Computed values

We ran HSE06 ΔSCF on r2SCAN+rVV10 geometries on a C atom (in C11H20O2; bonded to 2 C and O) of reacted 2,2,6,6-tetramethyl-3,5-heptanedione (enol) (turned into C12H23O2 (with CH3 from the slab, on Si)) on amorphous SiO<sub>2</sub> with 4.1 Si-CH<sub>3</sub> groups/nm² (coverage 0.34 per nm²) (remark: not checked against measurements; one small patch, and a learned potential made the glass; other products may be lower) and found that its core-level C 1s binding-energy shift (relative to C bonded to O and 2 C in gaseous Hthd, 1.32, 1.37 and 1.51 Å from its heavy neighbours) is -1.72 eV.
We ran RPBE ΔSCF on r2SCAN+rVV10 geometries on a C atom (in C9H24NO3Si, which has no bond to the surface; bonded to 2 H, C and Si) of reacted (3-aminopropyl)triethoxysilane (turned into C9H24NO3Si (with H from the slab, with no bond to the surface)) on Ru(0001) with one fcc-bound H atom per top-layer Ru atom (coverage 0.63 per nm²) (remark: not checked against measurements; other products may be lower; the hole is probably overscreened in this small cell) and found that its core-level C 1s binding-energy shift (relative to C bonded to 2 H, C and Si in gaseous APTES, after adding the adsorbate-free surface's work function) is 0.51 eV.
When a C atom (bonded to 3 C and Hf; one of 2 alike) of intact adsorbed Hf(MeCp)2Me(OMe) on hydroxylated monoclinic HfO2(-111), with 2.3 terminal OH and 2.3 bridging OH per nm² (coverage 0.76 per nm²) is calculated with HSE06 ΔSCF on r2SCAN+rVV10 geometries (remark: not checked against measurements), the core-level C 1s binding-energy shift (relative to C bonded to 3 C and Hf in gaseous Hf(MeCp)2Me(OMe)) is -0.28 eV.
When a C atom (in C6H18N3Zr; bonded to 3 H and N; one of 6 alike) of the adsorbed product of the step O-H* + Zr(NMe2)4 → O-Zr(NMe2)3* + HNMe2 on hydroxylated α-Al2O3(0001), with 15.3 bridging OH per nm² (coverage 0.73 per nm²) is calculated with HSE06 ΔSCF on r2SCAN+rVV10 geometries (remark: not checked against measurements; the product may have lower forms), the C 1s core-level shift relative to C bonded to 3 H and N in gas-phase Zr(NMe2)4 is -1.62 eV.
When a C atom (bonded to 3 H and N; one of 2 alike) of intact adsorbed SiMe3(NMe2) on Si(100)-(2×1), with one F on each dimer atom (coverage 0.85 per nm²) is calculated with r2SCAN ΔSCF on r2SCAN+rVV10 geometries (remark: not checked against measurements), the XPS chemical shift of C 1s with respect to C bonded to 3 H and one N in gaseous (dimethylamino)trimethylsilane is 0.92 eV, the initial-state shift ΔE<sub>init</sub>(C 1s) relative to C bonded to 3 H and N in a free Me3SiNMe2 molecule is 2.57 eV and the final-state contribution to the C 1s core-level shift relative to C bonded to 3 H and N in gas-phase SiMe3(NMe2) is -1.65 eV.
When a C atom (bonded to O and Mo, and to 2 Ru of the surface) of intact adsorbed Mo(CO)6 on bare RuAl(110) (coverage 1.00 per nm²) is calculated with PBEsol ΔSCF on r2SCAN+rVV10 geometries (remark: not checked against measurements; at best metastable, as a reacted form is lower), the chemical shift ΔE<sub>b</sub> of the C 1s photoelectron line after adding the work function of the surface without adsorbates, taking C attached to O and Mo in gas-phase Mo hexacarbonyl as zero is -2.98 eV.
When a C atom (bonded to 1 C at 1.38 Å and 2 Si at 1.84 to 1.87 Å; bonded to the added C; 3.3 Å into the 4H-SiC from the interface at the C face (000-1) of 4H-SiC) at interstitial C (charge 0; 2.4 Å into the 4H-SiC from the interface at the C face (000-1) of 4H-SiC) in a stack of SiO<sub>2</sub>/4H-SiC (polar faces) is calculated with r2SCAN ΔSCF on HSE06 geometries (remark: atoms' shifts narrowly missed their lab check; one small model of the interface), the C 1s binding energy shift with respect to the same atom without the defect is 0.35 eV.
We ran HSE06 ΔSCF on r2SCAN geometries on the Mg<sub>Si</sub>–C<sub>Si</sub> complex in beta-silicon nitride (charge -2, atom: C with 3 N at 1.32 to 1.43 Å, part of the defect) (remark: such values missed their lab check) and found that its ΔE<sub>B</sub>(C 1s) relative to C_Si (q = 0) is -1.69 eV.
When a C atom (bonded to 3 H and C) of intact adsorbed (1,3-cyclohexadiene)(methylcyclopentadienyl)iridium on clean Ir(111) surface (coverage 0.98 per nm²) is calculated with PBEsol ΔSCF on r2SCAN+rVV10 geometries (remark: not checked against measurements; partly dissociated, with a bond stretched by over 18%), the core-level C 1s binding-energy shift (relative to C bonded to 3 H and C in gaseous Ir(MeCp)(chd), after adding the adsorbate-free surface's work function) is -0.39 eV.
We ran r2SCAN ΔSCF on r2SCAN+rVV10 geometries on a C atom (in C10H9ClHf; bonded to H, 2 C and Hf, and to Mo of the surface; one of 2 alike) of reacted HfCp2Cl2 (split into C10H9ClHf (on Mo), H (on Mo) and Cl (on Mo)) on clean Mo(110) surface (coverage 0.89 per nm²) (remark: not checked against measurements; other products may be lower) and found that its core-level C 1s binding-energy shift (relative to C bonded to H, 2 C and Hf in gaseous HfCp2Cl2, after adding the adsorbate-free surface's work function) is -1.52 eV, its initial-state part of the C 1s shift (relative to C bonded to H, 2 C and Hf in gaseous HfCp2Cl2, after adding the adsorbate-free surface's work function) is 1.17 eV and its final-state (screening) part of the C 1s shift (relative to C bonded to H, 2 C and Hf in gaseous HfCp2Cl2, after adding the adsorbate-free surface's work function) is -2.69 eV.